Calculated properties

Formula, Space group, Case, Functional, Remark, Result
tetragonal ordered Ba₀.₅Sr₀.₅HfO₃, P4/mmm, "+2% uniaxial strain along [110], other dimensions held", r2SCAN, -, conduction-band effective mass 0.49 m₀
rhombohedral Li₂IrOsO₆, R3̄, -, SevenNet-0 (machine-learned potential), -, wavenumber of the lowest-lying optical phonon at the Brillouin zone centre (negative if imaginary) 97.76 cm^-1
Sc2InAlN4, Cmmm, "+2% uniaxial strain along [100], other dimensions held", PBE, -, directional harmonic mean hole mass ⟨1/mh*⟩⁻¹ 0.273 m₀; strain energy Es 5.046 meV/atom; longitudinal stress in uniaxial tension (+) or compression (−) 7.322 GPa
LaYTe₆, -, "ultrathin sheet, +0.75% biaxial strain in its plane", PBEsol, -, density of states N(E) averaged over approximately EF ± 0.2 eV 0.259 states/eV per atom; strain energy Es 1.651 meV/atom; mean in-plane 2D stress (positive = tensile) 1.390 N/m
ZrS₂, -, "ultrathin sheet, on the lattice of PtS2", r2SCAN, -, calculated VBM–CBM gap 1.03 eV
Bi₂Te₂Se, -, "ultrathin sheet, +1.5% biaxial strain in its plane", LDA, -, average nearest-neighbor distance 3.022 Å; thickness t measured between outermost atomic centres 7.037 Å; d_min(Se–first shell) 3.055 Å; longest Se bond length in the first coordination shell 3.055 Å
TaS₂, -, "ultrathin sheet, +2% biaxial strain in its plane", PET-OMat-S (machine-learned potential), without LO-TO splitting, highest phonon wavenumber at q = 0 (without LO–TO splitting) 387 cm^-1
orthorhombic SbB₃N₄, Imm2, -, rVV10, -, average volume per atom 13.8 Å³ per atom
hexagonal ScYO₃, P6₃/mmc, at 3 GPa, PBE, -, average volume per atom 14.0 Å³ per atom
tetragonal AgInSn, I4mm, -, LDA (VWN), -, calculated VBM–CBM gap 0.00 eV
monoclinic Cd₆SeTe₅, P2/m, -, r2SCAN, -, D_calc 6.960 g cm⁻³; average nearest-neighbor distance 2.897 Å; lattice constant a 7.454 Å; cell parameter along the b axis 4.247 Å; lattice constant c 10.49 Å; conventional unit cell angle β 90.21 degrees
trigonal Pb₃SeTe₂, P3̄m1, -, LDA, -, calculated VBM–CBM gap 0.46 eV